Computed values

According to DFT (r2SCAN), the (0001) surface of Pt2In3 (P-3m1) (16.6 Å film) has a surface energy σ of 1.0 J m⁻².
According to DFT (PBEsol), the Ba-Mn-Al compound BaMnAl3 (#221) has a Hill-averaged Poisson ratio of 0.219, a speed of sound (longitudinal, polycrystalline) of 5.699 km/s, an aggregate shear-wave velocity V_S of 3.418 km/s and an elastic-constant Debye temperature T_D of 408.3 K.
According to MS-B86bl, the Hf-Rh-Au-Al compound Hf3RhAu2Al3 (#189) (remark: doubtful: it includes the strain energy of another functional's geometry) has a formation energy of -0.8 eV per atom.
At the DFT (PBEsol) level, a slab model of the (110) surface of Ta-Ni-Ga compound TaNiGa (ca. 12 Å thick, outermost gallium exchanged for aluminum) shows an average DOS within approximately ±0.2 eV of the Fermi level of 0.609 states/eV per atom.
According to PBEsol+SOC, NiC2N2SeS (Cm) (remark: doubtful: it includes the strain energy of another functional's geometry) has an excess enthalpy over a mechanical mixture of C2/m NiC2N2S2 and C2/m NiC2N2Se2 of 2.214 meV/atom.
At the HSE06+D3(BJ) level, a 2D sheet of ZrTiSe4 (zirconium titanium selenide) (#12) (1-layer-thick film) shows a computed band gap of 0.6 eV.
At the HSEsol+SOC level, a slab model of the (001) surface of CuBiO3 (copper bismuth oxide) (thickness ≈ 13 Å, indices referred to the ordered cell, P substituted for the outermost Bi) shows an ionization potential (IP) of 7.5 eV.
According to DFT (LDA), a neutral P-on-B antisite (site 5 of 6) in B6N3P2As (P3m1) (48-atom cell) has an average DOS within approximately ±0.4 eV of the Fermi level of 0.102 states/eV per atom.